Computed values

reactant complex of the gas-phase reaction HfCpCl3 + Si(OCH3)(OSiH3)3 → Hf(CH3O)Cl3 + Si(OSiH3)3(cyclo[CHCHCHCHCH]), singlet; second reactant: a molecular model of a methoxy group; surface modeled: silica by ωB97X-D3(BJ) → Hf–C distance (bond broken in the reaction) 2.46 angstrom, Mayer bond order of the reaction's scissile Hf–C bond 1.92, Si–O distance (bond broken in the reaction) 1.67 angstrom, Mayer bond order of the reaction's scissile Si–O bond 0.97, r_Hf–O (bond formed during the reaction) 2.31 angstrom, hafnium-oxygen bond order from Mayer analysis for the bond that the reaction forms 0.28
single tellurium atom adsorbed on a suspended GaTe monolayer by HSE (remark: a charge is only barely stable) → ground-state charge for electron chemical potential at midgap 0.00 e, most positive stable charge state 1 e, minimum stable defect charge q<sub>min</sub> 0.00 e
wurtzite Al0.75Sc0.25N with O on 6.25% of the anion sites and compensating vacancies on 2.08% of the cation sites, (0001) film at -2% biaxial strain, one quasi-random Al35Sc12N45O3 cell by GGA-PBEsol (remark: not checked against measurements) → longitudinal acoustic velocity along c (open circuit) 9.44 km s⁻¹
reaction AlF* + H* → Al* + HF* on Al-terminated γ-TiAl(110) by optB88-vdW//rev-vdW-DF2 (remark: the same calculation in rev-vdW-DF2 missed its lab check; the saddle has no imaginary mode on a rigid slab) → ΔE‡ from the separately adsorbed reactants 2.76 eV
NiSi (Pnma), randomly placed B atoms on Si sites, 12.0 per 100 lattice sites, or 24% of the Si sites by r²SCAN on PBEsol geometries (remark: a cell changed shape, which a film might not allow) → estimated relative weight of Ni states in the Fermi-level PDOS 82 %, estimated relative weight of Si states in the Fermi-level PDOS 13 %, estimated relative weight of B states in the Fermi-level PDOS 5 %
ruthenium aluminide (RuAl) (Pm-3m, cubic), ledge along [1-10] on the (110)-oriented surface, vicinal (5 5 -1), terrace width = 14.9 Å, step height = 1 layer, unreconstructed, minimum-energy edge termination (PBEsol, midpoint μ), CN_min = 7 (Al), Al excess vs bulk + terraces = 0.5 atoms/period, site: Ru with CN = 9, r<sub>cut</sub> = 3.09 Å by GGA-PBEsol → displacement Δz from the ideal bulk site along the outward normal of the vicinal surface -0.06 angstrom, mean bond strain with respect to the bulk crystal -0.7 %, centre of gravity of the occupied d states referenced to the Fermi energy -1.80 eV
indium nitride (InN) (P6<sub>3</sub>mc, hexagonal), As_In at the (0001) I1 stacking fault, q = 0 by PBEsol on r²SCAN geometries (remark: not checked against measurements; the reference site may not be converged; the charge may not stay on the guest) → segregation energy at the site closest to the fault plane (negative = bound) -0.059 eV, minimum segregation energy among sites near the fault, negative if attractive -0.061 eV
dissociative attachment process e + WF<sub>3</sub>Cl<sub>2</sub> → Cl + WF<sub>3</sub>Cl⁻ in the gas phase by ωB97M-V//ωB97X-D3(BJ) (remark: not checked against measurements) → E<sub>th</sub> (thermochemical, 0 K) 0.93 eV